Computed values

A defect pair of a calcium substitutional on aluminum and a sulfur substitutional on nitrogen in wurtzite AlN (charge +1, spin 1/2, about Cs symmetry, nucleus: Al with 4 N at 1.85 to 1.97 Å, 1.97 Å from the atom with the most spin) was studied in DD-PBE0 on HSE06 geometries, where its ²⁷Al nuclear quadrupole coupling constant (NQCC) equals 11.0 MHz and its N↑ − N↓ in the atom's Voronoi cell equals -0.002 electrons.
Within DD-PBE0 on HSE06 geometries, interstitial Rh in α-Al2O3 [R-3c] (charge +1, spin 1, about S6 symmetry, nucleus: Al with 6 O at 1.83 to 2.06 Å, 2.84 Å from the atom with the most spin, mean of 6 alike) is found to have a ²⁷Al nuclear quadrupole coupling constant (NQCC) of 2.08 MHz and a N↑ − N↓ in the atom's Voronoi cell of -0.003 electrons.